Calculated properties

RPBE run on Ga₃Ni₄Si (R3, No. 146) (remark: +0.06 eV on another face) finished: adsorption energy of H by RPBE = -0.34 eV
RPBE run on Ir₂SiZr (Pnma, No. 62), (110) face, slab: large finished: adsorption energy of H by RPBE = -0.72 eV, adsorption energy of OH by RPBE = -0.822 eV, adsorption energy of H less that of OH by RPBE = 0.11 eV
RPBE run on C₆Hf₅Ta (C2/m, No. 12) finished: adsorption energy of H by RPBE = -0.20 eV, adsorption energy of H less that of N by RPBE = -0.21 eV
RPBE run on FeCoP (Pnma), (210) surface finished: adsorption energy of H by RPBE = -0.547 eV